{"compound": "amorphous SiO₂ with 4.1 OH/nm²", "system": "reaction O-[C4H12NSi]* + Ru(acac)3 → O-Ru(acac)2* + [C4H12NSi]acac (Ru(acac)3 = tris(acetylacetonato)ruthenium) at a full inhibitor layer of bis(dimethylamino)dimethylsilane (bound by SiMe2(NMe2)2 + H* → SiC4H12N* + C2H7N; 2.1 per nm²), less one molecule per cell,, 1.45 nm² slab cell, gas phase at 10 Pa", "method": "transition-state theory on rev-vdW-DF2//r2SCAN+rVV10", "remark": "not checked against measurements; one patch of a glass that a learned potential made; the reference layer relaxed to a lower form; the slab has a lower form; with estimated vibrations", "log10 of the net rate per site in s⁻¹, ignoring competing reactions (150 °C)": -35.3, "log10 of the net rate per site in s⁻¹, ignoring competing reactions (250 °C)": -29.5, "log10 of the net rate per site in s⁻¹, ignoring competing reactions (350 °C)": -25.5}